Calculated properties

With HSE06, we obtain for LaYI3Br3 (R3) a theoretical least direct gap of 4.56 eV, a density of 3.64 g/cm³ and an energy above competing phases of 18 meV/atom.

Calculations on Mg2SiO4 (Cmc21) with r²SCAN yield a density of 3.85 g/cm³, an energy above competing phases of 208 meV/atom and a cohesive energy of 5.65 eV/atom. As measured, Mg2SiO4 (olivine, Pnma) has a density of 3.224 g/cm³.

With r²SCAN, we obtain for La4CuAu2As8 (C2) a volume of 24 Å³ per atom.

With r²SCAN, we obtain for Ti3NbGaGe7 (Pmm2) a shear modulus of 85 GPa and a Young's modulus of 206 GPa.

Calculations on AlRhO2 (R-3m) with r²SCAN (remark: the magnetic order is undecided) yield a largest atomic moment of 0.29 μB, a magnetisation of 0.11 T, a size of the spin polarisation at Fermi level of 63 % and a lead of parallel spins over the best other order of 0.0 meV per magnetic atom.

Calculations on a (10-14)-oriented surface of Mn3FeCo4Sb2 (R-3m) with r²SCAN yield a surface energy of 2.0 J/m².

Calculations on a (100)-oriented surface of K4Pd2GeSi9S24 (P4/n) with r²SCAN yield a surface energy of 0.1 J/m².

Calculations on the (10-14) surface of Mg13Zn13In2Te14Se14 (R3) with r²SCAN (remark: may be polar) yield a surface energy of 0.5 J/m².

With PBEsol, we obtain for a (0001)-oriented surface of Rh2WO6 (P-31m) a surface energy of 1.5 J/m².

Calculations on ordered Ge0.2Si0.8 (P41212) with r2SCAN+rVV10 yield a density of 2.93 g/cm³, an energy above competing phases of 52 meV/atom and a cohesive energy of 4.61 eV/atom.

With r²SCAN, we obtain for Zr3C2N (P4/nmm) a net moment of 0.0 μB per atom.

With r2SCAN+rVV10, we obtain for Cs2Ge2SiO7 (C2/c) a theoretical least direct gap of 3.74 eV.

With HSE06, we obtain for NaLi5MgTe4 (C2/c) a theoretical least direct gap of 3.36 eV.

Calculations on AgCr2As2S4 (P-3m1) with r²SCAN yield a density of 4.85 g/cm³, an energy above competing phases of 64 meV/atom, a cohesive energy of 3.62 eV/atom and a states at Fermi level of 0.28 per eV per atom.

Calculations on Mg3Ti4N2 (P63/mmc) with r²SCAN yield a net moment of 0.0 μB per atom.

With HSEsol, we obtain for ScZrIr2 (P4/mmm) an energy of formation of -1.1 eV per atom.

Calculations on a (11-1)-oriented surface of PbSnP4N8 (Cm) with r2SCAN+rVV10 (remark: may be polar) yield a surface energy of 1.6 J/m².

With r²SCAN, we obtain for Zr5Ti7O24 (Pc) a shear modulus of 70 GPa and a Young's modulus of 186 GPa.

Calculations on TlMn3Al7SnTe16 (P1) with HSE06 yield a theoretical band gap of 0.3 eV.

Calculations on CuTi15C6N10 (Im-3m) (no spin) with r²SCAN yield a density of 5.30 g/cm³, a cohesive energy of 6.69 eV/atom and a states at Fermi level of 0.319 per eV per atom.

Calculations on a (110)-oriented surface of Ru2WAl (Fm-3m) with r²SCAN yield a surface energy of 2.1 J/m².

With PBEsol, we obtain for Nb2BC (Cmcm) a theoretical band gap of 0.0 eV.

Calculations on Cs12HfSiTe2F16 (P-3m1) with r2SCAN+rVV10 yield a net moment of 0.0 μB per atom.

Calculations on Pt4Al (I4/m) with r²SCAN (remark: the magnetic order is undecided) yield a largest atomic moment of 0.08 μB, a magnetisation of 0.05 T, a size of the spin polarisation at Fermi level of 25 % and a lead of parallel spins over the best other order of 0.0 meV per magnetic atom.